Computed values

At the DD-PBE0 on HSE06 geometries level, Ga_{Al}–Li_{Al} in 2H-AlN (charge 0, spin 1, about Cs symmetry, nucleus: Li with 4 N at 1.90 to 2.27 Å, part of the defect, 2.21 Å from the atom with the most spin) shows an isotropic HFCC of ⁷Li of -8.00 MHz, a dipolar HFCC A_dip of ⁷Li (A∥ = A_iso + 2A_dip) of -1.50 MHz, a nuclear quadrupole coupling constant of lithium-7 of 0.42 MHz and an integrated spin magnetization in the atom's Voronoi volume of 0.062 electrons. At the r²SCAN on HSE06 geometries level, Fe_{Ga}–Liᵢ in wurtzite GaN (charge 0, spin 2, about Cs symmetry, nucleus: Li with 3 N at 1.89 to 1.98 Å, 1 Fe at 2.33 Å and 5 Ga at 2.34 to 2.45 Å, part of the defect, 2.33 Å from the atom with the most spin) shows an isotropic HFCC of ⁷Li of -0.89 MHz, a dipolar HFCC A_dip of ⁷Li (A∥ = A_iso + 2A_dip) of 1.98 MHz, a nuclear quadrupole coupling constant of lithium-7 of -0.28 MHz and an integrated spin magnetization in the atom's Voronoi volume of -0.003 electrons. According to r²SCAN on HSE06 geometries, Li_{Ga}–Hᵢ in monoclinic Ga₂O₃ (charge 0, spin 1/2, on the Ga site with 4 O at a mean 1.84 Å, about C1 symmetry, nucleus: Li with 4 O at 1.79 to 2.01 Å, part of the defect, 1.9 Å from the atom with the most spin) has an isotropic HFCC of ⁷Li of -3.12 MHz, a dipolar HFCC A_dip of ⁷Li (A∥ = A_iso + 2A_dip) of 2.68 MHz and an integrated spin magnetization in the atom's Voronoi volume of -0.004 electrons.